Calculated properties

formula & symmetry & system & theory & remark & result \\
\hline
Al3Ga2BN6 & R3, #146 & - & SCAN+rVV10 & - & mh* (harmonic average over directions) 0.704 m0 \\
ordered Sc0.6In0.4N & Immm, #71 & +3% biaxial (100) strain at constant perpendicular cell length & r2SCAN & - & average distance from each atom to its closest neighbor 2.289 Å; shortest bond length from Sc to its first coordination sphere 2.243 Å; distance from scandium to the furthest atom in its first coordination sphere 2.361 Å \\
InScY6N8 & P2/m, #10 & -0.5% (100) biaxial strain & r2SCAN & - & volume per atom 13.9 A^3/atom \\
Nb3Hf2N4 & P-3m1, #164 & using the Hf2Zr3N4 cell parameters & r²SCAN-L & - & electronic density of states near the Fermi level (within about 0.2 eV) 0.376 states/eV per atom \\
SnCuPd2 & Pmmn, #59 & - & LDA & doubtful: it includes the strain energy of another functional's geometry & ΔE relative to Pmma -56.34 meV per atom \\
HfSc2Ca3O9 & P-3m1, #164 & - & PBEsol & - & electronic density of states near the Fermi level (within about 0.4 eV) 0.718 states/eV per atom \\
Al3GaNAs3 & P3m1, #156 & - & PBEsol & - & calculated VBM–CBM gap 0.00 eV \\
Sn3Ag2In2 & I4/mmm, #139 & - & LDA & doubtful: it includes the strain energy of another functional's geometry & formation energy from the elements 0.05 eV/atom \\
Zn3Au & Pmm2, #25 & using the AuAg3 cell parameters & r2SCAN & doubtful & mean Fermi speed 11.46 10⁵ m/s \\
MnCa2S3 & P-3m1, #164 & using the Ca2MgS3 cell parameters & PBEsol & - & mh* (harmonic average over directions) 0.530 m0; GH 37.36 GPa; Hill Young's modulus EH 94.10 GPa; C11 113.3 GPa; C12 43.17 GPa; C13 40.25 GPa \\
CO2 (carbon dioxide) & P6222, #180 & - & HSE06 & doubtful & mh* (harmonic average over directions) 1.819 m0 \\
KAgCl3 & R-3c & started as R-3c & AM05 & - & electronic density of states near the Fermi level (within about 0.2 eV) 0.270 states/eV per atom \\
MgTlSbBr6 & P312, #149 & P = 2 GPa & HSE06 & - & calculated min. direct gap 3.417 eV; mh* (harmonic average over directions) 1.474 m0 \\
TaNa3Se4 & I-42m, #121 & - & LDA & - & formation energy from the elements -0.91 eV/atom \\
In3ScC3 & P63/mmc, #194 & using the ScGa3C3 cell parameters & SCAN+rVV10 & - & effective mass of electrons 0.62 m0 \\
V3AlC2N2 & P-6m2, #187 & - & PBEsol & doubtful & formation energy from the elements -0.56 eV/atom \\